DFT results

Formula & System & Theory & Remark & Forward activation barrier from the adsorbed reactant [eV] \\
\hline
bond cleavage in CH$_3$OH* yielding CH$_2$OH* and H* on the (110) facet of Mo after preadsorption of 2.3 C5H4Et per nm² & 1.75 nm² cell & RPBE//rev-vdW-DF2 & the reactant is unbound in this method, so this means little & 1.13 \\
the reaction Al(C2H5)2(Cp)* → Al(C2H5)2* + (Cp)* on Al-terminated RuAl(100) & - & rev-vdW-DF2 & this method missed its lab check; an adsorbate's ring lies on the surface, and has nearly left its metal & 0.43 \\